The reaction N-H* + WF6 → N-WF5* + HF (first ligand exchange) on α-cristobalite SiO2(101) with 4.9 NH2 per nm² (1.63 nm² cell) was studied in rev-vdW-DF2//r2SCAN+rVV10 (remark: r2SCAN+rVV10 missed its lab check on barriers; the surface is metastable, as it has a lower form), where its activation barrier (from the adsorbed state) equals 0.65 eV, its transition-state energy (relative to the separated reactants) equals -0.05 eV, its reverse barrier (from an intermediate) equals 0.43 eV and its overall barrier (largest rise from any state to a later one, desorption included) equals 1.04 eV.